r²SCAN+rVV10 run on clean AlN(11-20) surface, reaction AlCl3(g) → AlCl2* + Cl* (dissociative adsorption; AlCl2 goes to the N atom and Cl to the Al atom) at two bonded surface atoms (bare Al and bare N), lateral cell size 1.07 nm² finished: zero-point correction to the activation barrier (from the adsorbed state) = -0.03 eV, zero-point correction to the transition-state energy (relative to the separated reactants) = 0.01 eV, zero-point correction to the adsorption energy before reaction = 0.05 eV, zero-point correction to the reaction energy (from the separated reactants to the product) = 0.01 eV
r²SCAN+rVV10 run on (0001) face of beta-Si3N4 bearing 6.0 fluorine atoms and 6.0 NH per square nanometer, etch step (*N)2SiF2 + Cl(g) → (*N)SiClF2 + *N• (Cl• breaking the Si-N back bond, from the Si side; once the site has reacted with 1 HF; the site also has a dative bond to *NH2), A = 1.50 nm² per surface cell (remark: the gas has taken charge in one state, which semilocal DFT tends to put too low; the saddle covers only a later part of the step; the saddle may be that of another motion) finished: zero-point correction to the activation barrier (from the adsorbed state) = -0.01 eV
r²SCAN+rVV10 run on silanol-terminated alpha-quartz SiO2 (0001) surface, 9.7 OH nm⁻², all geminal, etch step (*O)SiF3 + HF(g) + NH3(g) → *OH + NH3(g) + SiF4(g) (HF breaking the last Si-O back bond, with NH3 as the proton's relay; once the site has reacted with 1 HF), A = 1.44 nm² per surface cell finished: zero-point correction to the activation barrier (from an intermediate) = -0.07 eV, zero-point correction to the transition-state energy (relative to the separated reactants) = 0.21 eV, zero-point correction to the reaction energy (from the separated reactants to the separated products) = 0.08 eV
r²SCAN+rVV10 run on H/Si(100)-(2×1) with H-Si-Si-H dimers, etch step (*Si)2(*SiH)Si• + CH2F2(g) → (*Si)2(*SiH)SiF + CH2F(g) (the dangling bond taking F from CH2F2), 1.18 nm² slab model finished: zero-point correction to the activation barrier (from the adsorbed state) = -0.08 eV, zero-point correction to the transition-state energy (relative to the separated reactants) = -0.06 eV, zero-point correction to the adsorption energy before reaction = 0.02 eV, zero-point correction to the reaction energy (from the separated reactants to the separated products) = -0.15 eV